Compound, Space group, System, Theory, Remark, Result
amorphous In-Ga-Zn oxide (In:Ga:Zn = 1:3:2), -, "Ga atom (bonded to 4 O; 3.67 Å from the defect) at an O vacancy holding one H (charge +1; as H on metal; the missing O was bonded to 2 Ga and 1 Zn; nearest metals Ga at 1.8 Å, Ga at 1.9 Å, Zn at 2.2 Å, Ga at 2.9 Å and Zn at 3.4 Å)", r2SCAN, "not checked against measurements; a learned potential made the glass; without the cell's charged background, about 0.2 eV higher per unit of positive charge; with the core hole its sign may differ", initial-state chemical shift of the Ga 1s binding energy from its mean in the defect-free film 0.17 eV; initial-state chemical shift of the Ga 1s XPS binding energy from the same atom's defect-free value 0.08 eV
non-crystalline In-Zn oxide of metal composition In:Zn = 5:1, -, "O atom (bonded to 4 In; 3.81 Å from the defect) at interstitial H (charge +1; as a hydroxyl; nearest metals Zn at 2.3 Å, In at 2.4 Å, In at 2.4 Å, In at 2.6 Å and In at 3.7 Å)", r2SCAN, "not checked against measurements; a learned potential made the glass; without the cell's charged background, about 0.2 eV higher per unit of positive charge; with the core hole its sign may differ", initial-state chemical shift of the O 1s binding energy from its mean in the defect-free film 0.08 eV; initial-state chemical shift of the O 1s XPS binding energy from the same atom's defect-free value 0.17 eV
m-ZrO₂, -, "nickel-for-zirconium substitution, charge +2, spin 1, about C1 symmetry, nucleus: O with 1 Ni at 1.92 Å and 2 Zr at 2.38 to 2.55 Å, with the most spin", HSE06, "a lower, rearranged state exists", p contribution to the site's PAW-sphere spin magnetisation 0.772 electrons
amorphous-phase TiSi₂O₆, -, "reaction Si-O + NH3 → Si-NH2 + H-O of one molecule with one Si-O bond, one site chosen for a low-lying TS, bond length 1.64 Å, attacked Si neighbors: 4 O, leaving O neighbors: 1 Si + 1 Ti, Si–O–Ti angle: 140°", PBE0-D3(BJ) on r2SCAN+rVV10 geometries, the same calculation in r2SCAN+rVV10 missed its lab check on reaction energies; a learned potential made the glass; the search is unsure in glasses with a metal, energy of the product minus that of the free molecule plus the empty glass -0.78 eV
non-crystalline In-Ga oxide of metal composition In:Ga = 1:5, -, "O atom (bonded to 3 Ga at 1.84 to 2.03 Å) (the lower in coupling of 2 such), quenched structure 3, no defects", r2SCAN with semicore states, such values missed their lab check; a learned potential made the glass, NQCC C_Q for ¹⁷O 4.64 MHz
hydroxylated (-111) surface of monoclinic HfO₂ with 2.3 terminal OH/nm² and 2.3 bridging OH/nm², -, "band of the Si-O stretch of O bonded to Hf and Si (one mode per cell) at the reacting site after the step O-H* + SiH3(NSi2H6) → O-SiH3* + disilazane, 1.3 nm² surface cell", r2SCAN+rVV10, the product may have lower forms, "average length of the stretching bonds 1.639 Å; k∥ (Cartesian, interatomic, along the bond) 24.2 eV/Å²"
amorphous MgSiO3, -, "reaction Si-O + H2 → Si-H + H-O of one molecule with one Si-O bond, at one 1.56 Å bond picked for a low transition state, with the attacked Si bonded to 4 O, and the leaving O to 1 Si and 1 Mg at an angle of 144° to the bond", r2SCAN on r2SCAN+rVV10 geometries, "barely checked against measurements; a learned potential made the glass; probably about 0.2 eV too low, to judge by coupled cluster on molecules; the search is unsure in glasses with a metal; the attacked bond doesn't fully break", transition-state energy relative to the gas-phase molecule and pristine glass 1.78 eV
IrSi, Pnma, "interstitial F, most stable site, F takes a site of Si and pushes that atom out, F next to 1 Si and 1 Ir, host Si displaced off the lattice sites", r2SCAN, -, q_Bader(F) -0.88 e; Bader atomic volume of fluorine 9.1 Å³